First-principles data

isolated Ru adatom on Cu(111) under 3% biaxial compressive strain; r2SCAN+rVV10; shortest interatomic distance to Cu at the equilibrium adsorption site (lowest in energy) 2.39 angstrom; height above the topmost atom of the clean surface at the most stable adsorption site 1.88 angstrom; net Bader charge at the lowest-energy adsorption site 0.11 e; magnitude of the Hirshfeld atomic spin population N↑ − N↓ of the adatom at the minimum-energy site 2.51 μ_B